## gas-phase reaction ZnH(NEt2) → ZnH2 + EtN=CHMe
PBE0-D3(BJ) results
remark: not checked against measurements
enthalpy of activation, ΔH‡, at T = 298 K for one step: 163.5 kJ/mol
ΔS^‡ for one step at 298 K, 1 bar: 6 J/(mol K)

## amorphous Si3N4 film surface with NH2 and NH site densities of 4.3 and 4.3 nm⁻², respectively, reaction N-H* + MoOF4 → N-MoF4(OH)*, A = 1.16 nm² per cell
r2SCAN+rVV10 results
remark: this method missed its lab check on barriers; a higher saddle may lie on the way; an electron probably moves on adsorption; its edge-sharing tetrahedra may be unusually reactive; one patch of a glass that a learned potential made; the saddle may be that of another motion; the slab has a lower form
activation barrier from the adsorbed state: 1.32 eV

## gas-phase reaction TeHF → Te + HF
CCSD(T)//PBE0-D3(BJ) results
remark: not checked against measurements; spin-orbit coupling is treated only roughly
ΔH(298 K) of reaction: 32.5 kJ/mol

## disordered RuO2 adlayer on Ru(0001) with surface OH coverage of 3.8 per nm² (model of native RuOx on Ru), reaction Ru(tmm)(CO)3 → C7H5O3Ru* + H* (by C-H scission; Ru(tmm)(CO)3 = tricarbonyl(trimethylenemethane)ruthenium), 1.57 nm² surface unit cell, gas-phase pressure of 10 Pa
transition-state theory on r2SCAN+rVV10 results
remark: this method missed its lab check on sticking probabilities; includes a change of the surface's moments; one patch of a glass that a learned potential made; the adsorbed molecule has a nearly broken bond; with estimated vibrations
log10 of the attempt frequency for reaction from the adsorbed state in s⁻¹ at 250 °C: 14.5
base-10 logarithm of the unimolecular rate constant from the adsorbed state in s⁻¹ at 250 °C: 1.4

## amorphous In-Ga-Zn oxide (In:Ga:Zn = 4:2:3), Zn atom (bonded to 4 O; 2.95 Å from the defect) at interstitial H (charge -1; as H on metal; nearest metals Zn at 1.8 Å, In at 1.9 Å, Zn at 3.0 Å, Zn at 3.1 Å and In at 3.2 Å)
LAK on r2SCAN geometries results
remark: such values missed their lab check; a learned potential made the glass; usually not the lowest form at this charge
C_Q(⁶⁷Zn): -20.8 MHz

## amorphous In-Ga-Zn-O (In:Ga:Zn = 2:1:3), Zn atom (neighbours O at 1.91, 1.97, 1.97 and 2.07 Å; nearest metal Zn at 2.78 Å; 2.85 Å from the defect) at interstitial H (charge 0; as H on metal; nearest metals Zn at 1.7 Å, In at 2.0 Å, Zn at 2.8 Å, Zn at 2.9 Å and Zn at 3.0 Å)
LAK on r2SCAN geometries results
remark: a learned potential made the glass; the structure isn't a minimum in HSE06; this form is never the stable one in HSE06
Ns↑ − Ns↓ in the atom's PAW sphere: -0.002 electrons
p-orbital spin population in the atom's PAW sphere: -0.002 electrons
spin-up minus spin-down d occupation in the atom's PAW sphere: 0.001 electrons

## gas-phase dissociation MoCp2(OMe) → MoCp(OMe) + Cp
r2SCAN-D4//ωB97X-D3(BJ) results
remark: not checked against measurements
dissociation energy at 0 K: 3.10 eV

## N-for-O substitution in amorphous In-Ga oxide with 1 In to every 1 Ga, at an O site with original In–O bond lengths of 2.05, 2.06 and 2.09 Å
HSE06 results
remark: a learned potential made the glass; not checked against measurements, and a related check on crystals missed; a single hole may be bound too weakly; one site in one model
effective correlation energy U: -0.11 eV

## Mg-doped wurtzite ZnO with Mg on 33.3% of cation sites, uniform switching path through layered-hexagonal, (0001) film, ε_biax = 0%, one quasirandom Zn32Mg16O48 cell
PBEsol results
remark: not checked against measurements
polarization reversal barrier: 198.7 meV per formula unit
E_reversed − E_initial (dopants fixed in place): -0.1 meV per formula unit

## acac adsorbed on Mo(321), acac: acetylacetonate
RPBE//rev-vdW-DF2 results
remark: the same calculation in rev-vdW-DF2 missed its lab check
ΔEf (vs. CH4(g), H2O(g), H2(g)): 4.39 eV

## OH(a) → H(a) + O(a) on the (111) face of iridium precovered with oxygen at 9.7 atoms/nm², in-plane cell area 1.03 nm²
rev-vdW-DF2 results
remark: this method missed its lab check on clean surfaces' barriers; the layer rearranges into a higher form than its reference, and a lower one may exist; the barrier may be too high, as the path starts above the reactants' lowest state; the search may have missed a lower arrangement of the layer
barrier height from the adsorbed reactant to the transition state: 1.67 eV
Ea,rev (from separately adsorbed products): 0.81 eV

## platinum–gold neutral-atom pair in isolation, lowest-energy state found, classical scattering from the repulsive branch, Pt incident on Au at rest, as a function of laboratory energy
scalar-relativistic r2SCAN results
remark: not checked against measurements
Sn(E = 199 eV): 573 eV Å²
Sn(E = 597 eV): 1150 eV Å²
Sn(E = 1990 eV): 2300 eV Å²
Sn(E = 5971 eV): 4030 eV Å²

## WCl6 adsorbed on Si0.5Ge0.5(100)-(2×1), with one H on each dimer atom, coverage 0.82 per nm², intact
r2SCAN+rVV10 results
remark: the gap nearly closes, so it's sensitive to the cell and method; one random arrangement of the alloy
Q_Bader(adsorbate), net: -0.29 e
E_vac(after adsorption) − E_vac(before adsorption): 0.61 eV

## gas-phase reaction SbMe2(NiPr2) → SbMe2 + NiPr2
a collision-limit estimate on ωB97M(2)//PBE0-D3(BJ) results
remark: not checked against measurements
common logarithm of an upper bound on the high-pressure-limit rate constant in s⁻¹ at 200 °C: -4.8
common logarithm of an upper bound on the high-pressure-limit rate constant in s⁻¹ at 300 °C: -0.5
common logarithm of an upper bound on the high-pressure-limit rate constant in s⁻¹ at 400 °C: 2.5

## an isolated pair of neutral H and Au atoms, lowest electronic state found, classical scattering by the repulsive part of the potential, by centre-of-mass energy
scalar-relativistic r2SCAN results
remark: not checked against measurements
transport cross section at 100 eV: 1.17 Å²
transport cross section at 300 eV: 0.597 Å²
transport cross section at 1000 eV: 0.235 Å²
transport cross section at 3000 eV: 0.0868 Å²

## monoclinic HfO2 in P21/c, Sn on Hf's site next to interstitial H, charge +1
r²SCAN results
remark: such values missed their lab check, which had only other elements; the frozen core may make Hf's shifts 10 to 20% too large
defect-induced change in the 4f binding energy of one hafnium atom 2.9 Å from the center of the defect (initial-state model, relative to the perfect crystal): 0.28 eV
defect-induced change in the 4f binding energy of one hafnium atom 3.1 Å from the center of the defect (initial-state model, relative to the perfect crystal): 0.36 eV
defect-induced change in the 4f binding energy of one hafnium atom 4.1 Å from the center of the defect (initial-state model, relative to the perfect crystal): 0.19 eV

## amorphous In-Ga-Zn-O (In:Ga:Zn = 2:2:1), O atom (neighbours Ga at 1.81 Å (which has 4 O), Zn at 1.91 Å (4 O), In at 2.11 Å (6 O)), pristine structure from quench run 3, 1 eV line broadening, absolute energy scale set by the measured peak of ZnO
r2SCAN with a full core hole results
remark: such values missed their lab check; a learned potential made the glass
O K-edge absorption onset at a cross section of 0.25 Mb: 532.18 eV
O K-edge XAS centroid (528–548 eV): 538.76 eV
position of the 1st of 3 absorption peaks at the O K edge: 533.8 eV
O K-edge XAS peak position (peak 2 of 3): 538.3 eV
oxygen K-edge NEXAFS peak position (3rd peak out of 3): 541.1 eV

## monoclinic ZrO2 in P21/c, C on O's site next to C on O's site, charge +4, at a 3-fold site of O, C1 symmetry, local vibrational mode: the 3rd highest of 3
r²SCAN results
remark: its lab check passed, but had no case like this
harmonic vibrational wavenumber: 946 1/cm
harmonic vibrational frequency with carbon-13 substituted for both of the defect's carbon-12 atoms: 930 1/cm

## amorphous In-Ga-Zn-O (In:Ga:Zn = 4:1:1), Ga atom (bonded to 4 O at 1.79 to 1.87 Å), no defects, quench #1
LAK on r2SCAN geometries results
remark: such values missed their lab check; a learned potential made the glass
⁷¹Ga QCC (C_Q): 13.0 MHz

## 1,3-butadiene adsorbed on bare Cu(111), coverage 1.14 per nm², intact
r2SCAN+rVV10 results
shortest bond length between an C atom of the adsorbate and an Cu atom of the surface: 2.16 Å
largest adsorption-induced change in C-C bond length: 0.059 Å

## gas-phase dissociation GaH2(NEt2)⁺ → GaH(NEt2) + H⁺
ωB97M-V//ωB97X-D3(BJ) results
remark: not checked against measurements
reaction energy for dissociation at 0 K: 9.23 eV

## boron–sulfur neutral-atom pair in isolation, collision treated classically, repulsive wall only, lowest state found, as a function of relative translational energy
scalar-relativistic r2SCAN results
remark: not checked against measurements
transport cross section at 100 eV: 1.87 Å²
transport cross section at 300 eV: 0.905 Å²
transport cross section at 1000 eV: 0.364 Å²
transport cross section at 3000 eV: 0.130 Å²

## diamond cubic Si in Fd-3m, Sc_Si defect, net spin moment: 0 μB for charge +1, 1 μB for charge 0, metastable defect configuration for charge +1
DD-r2SCAN results
remark: one charge would lose its carrier to a band; such values missed their lab check
vertical emission energy for radiative electron capture at charge state +1: 0.98 eV
vertical absorption energy for exciting a valence band electron to the defect at charge +1: 0.17 eV

## LuB2C in Pbam, r2SCAN-relaxed structure, c < a < b
HSE06 + Boltzmann transport with a constant mean free path results
remark: not checked against measurements
three-axis-averaged transverse orbital Δρ/ρ(0) at Bℓ = 100 T nm (ℓ the mean free path): 1.2 %
three-axis-averaged transverse orbital Δρ/ρ(0) at Bℓ = 1000 T nm (ℓ the mean free path): 28 %
longitudinal orbital MR ratio [ρ(B) − ρ(0)]/ρ(0) at Bℓ = 100 T nm, three-axis mean: 0.59 %
longitudinal orbital MR ratio [ρ(B) − ρ(0)]/ρ(0) at Bℓ = 1000 T nm, three-axis mean: 18 %

## O vacancy in the vicinity of the a-In2O3/a-HfO2 interface, 0.7 Å into the amorphous HfO2 from interface 2, total charge 0, reaction: the O vacancy + H2 → 2 H on its cations
HSE06 results
remark: one path at one site in one model; the H2 is bound to the site; may include a change elsewhere in the stack; not checked against measurements
reverse reaction barrier: 1.06 eV

## the reaction Ta(N(CH3)2)N* → Ta(N(CH3)2)* + N* on N-terminated ε-TaN(10-11)
harmonic transition-state theory on r2SCAN+rVV10//rev-vdW-DF2 results
remark: the same calculation in rev-vdW-DF2 missed its lab check on barriers; the saddle has no imaginary mode on a rigid slab
log10 kf(200 °C) in s⁻¹: -4.0
log10 kf(300 °C) in s⁻¹: -1.1
log10 kf(400 °C) in s⁻¹: 0.9
log10(k_rev/s⁻¹) at 300 °C, per site at unit coverages: 8.2

## gas-phase ligand-exchange reaction SiCl(CH3)3 + Zn(C2H5)2 → SiCl(CH2CH3)(CH3)2 + Zn(C2H5)(CH3)
CCSD(T)//ωB97X-D3(BJ) results
remark: not checked against measurements
molar reaction enthalpy ΔrH at T = 298 K: -9.0 kJ/mol

## cleavage of hydrogen from surface-bound PH2, with PH and H both staying adsorbed, on CoSi2(111) terminated by silicon
rev-vdW-DF2 results
remark: the barrier may be too low, as DFT didn't follow the whole path
P-H separation at the saddle point for the dissociating bond: 1.74 Å
imaginary frequency of the transition state (magnitude, rigid slab): 195 1/cm
Bader charge on the adsorbate in the transition state (net): -0.54 e
ZPE correction to the forward barrier: -0.09 eV

## Au in Fm-3m, Au-site Ti at the energy barrier top for 1/6[11-2] shear on (111)
r²SCAN results
remark: not checked against measurements
E_seg at the site nearest the fault plane, negative for binding: 0.100 eV
E_seg at the most stable site near the fault, negative for binding: 0.008 eV
Δγ per 1% of sites (dilute random solution estimate): 4.7 mJ/m²

## Ti5Al2C3 in R-3m, r2SCAN-optimized geometry
LAK + Boltzmann transport with a constant mean free path results
remark: the same calculation in r2SCAN missed its lab check; so anisotropic that a polycrystal's value can lie far from the mean
low-field Hall coefficient R0 for H ∥ a at T = 295 K: -3.42 ×10⁻¹⁰ m³/C
low-field ordinary Hall coefficient RH at 295 K for B ∥ c: 2.63 ×10⁻¹⁰ m³/C
low-field ordinary Hall constant at 295 K, averaged over field directions (positive if hole-like): -1.40 ×10⁻¹⁰ m³/C

## gas-phase dissociation Hf(CH2tBu)Cl3⁻ → HfCl3 + CH2tBu⁻
ωB97M-V//ωB97X-D3(BJ) results
remark: not checked against measurements
reaction energy for dissociation at 0 K: 4.01 eV

## the reactant complex of the gas-phase reaction Hf(CH3)2Cp2 + Si(OH)2(OSiH3)2 → Hf(OSi(OH)(OSiH3)2)(CH3)2Cp + CpH, singlet; second reactant: a molecular model of a geminal silanol; surface modeled: silica
ωB97M-V//ωB97X-D3(BJ) results
remark: not checked against measurements
enthalpy minus the summed enthalpies of the isolated reactants, all at 298 K: -28.7 kJ/mol